First-principles data

Formula & Symmetry & System & Method & ⁶⁹Ga nuclear quadrupole coupling eQV_zz/h [MHz] & Integrated spin magnetization in the atom's Voronoi volume [electrons] \\
\hline
β-Ga2O3 & C2/m, monoclinic & Ag substituting for Ga, charge +1, spin 1/2, on the Ga site with 6 O at a mean 2.00 Å, about C1 symmetry, nucleus: Ga with 4 O at 1.83 to 1.85 Å, 1.85 Å from the atom with the most spin & DD-PBE0 on HSE06 geometries & 12.9 & 0.001 \\
wurtzite GaN & P63mc, hexagonal & Hg substituting for Ga, charge 0, spin 1/2, about Cs symmetry, nucleus: Ga with 4 N at 1.92 to 1.95 Å, 4.79 Å from the atom with the most spin, mean of 2 alike & DD-PBE0 on HSE06 geometries & -8.05 & 0.001 \\